DFT results

[r2SCAN meta-GGA] Pt3Zn3Sn2 intermetallic in Pmm2, #25, Al replacing Zn (site 1 of 2), 8.33% Al: DOS within ~0.4 eV of E_F = 0.290 states/eV per atom
[PBE+D3(BJ)] magnesium mercury zinc telluride MgHg2ZnTe4 in I-4, #82: volume per atom = 33 Å³ per atom
[GGA-PBE] Ge2N2O in Cmc21, (010) surface, 11.7 Å film: surface energy γ = 1.4 J m⁻²
[GGA-PBEsol] hafnium titanium oxide HfTiO4 in P21, #4, (100) facet, 9.7 Å film: IP = 7.3 eV
[GGA-PBEsol] GeBiSbTe4, B replacing Ge in a sheet, 1 in 4: lattice constant a = 4.236 Å, z_max − z_min of the atomic positions = 10.96 Å, mean dopant-site bond length (CN = 3) = 2.188 Å, relative change in area per atom = 0.883 %
[MACE-MPA-0 (machine-learned potential)] In2Al8P5Sb4As in Cm: aggregate compressional wave velocity V_P = 5.295 km s⁻¹, polycrystalline transverse sound velocity = 2.784 km s⁻¹, Θ_D (elastic) = 316.3 K
[GGA-PBEsol] tiemannite (HgSe), (110) facet, 6.6 Å film (remark: doubtful: it includes the strain energy of another functional's geometry): surface energy γ = 0.2 J m⁻²
[revPBE] MgSnBi2 intermetallic in R3m, #160, (11-20) facet, 9.7 Å film: IP = 4.2 eV